Simulation summary

With r²SCAN, we obtain for CaThB$_4$C$_4$ [P4/mnc] a magnetic moment per atom of 0.0 μ_B/atom.

With HSE, we obtain for CaSnGeO$_5$ [C2/c] a magnetic moment per atom of 0.0 μ_B/atom.

With r2SCAN+rVV10, we obtain for La$_{16}$Ga$_8$AsN$_{23}$ [P2] a magnetic moment per atom of 0.0 μ_B/atom.

With HSE, we obtain for MgV4O8 [Imm2] a magnetic moment per atom of 0.0 μ_B/atom.